| Compound | Functional | Static dielectric constant ε<sub>0</sub> | observed |
|---|---|---|---|
| rocksalt LiI | HSEsol | 15.8 | static permittivity = 16.85 |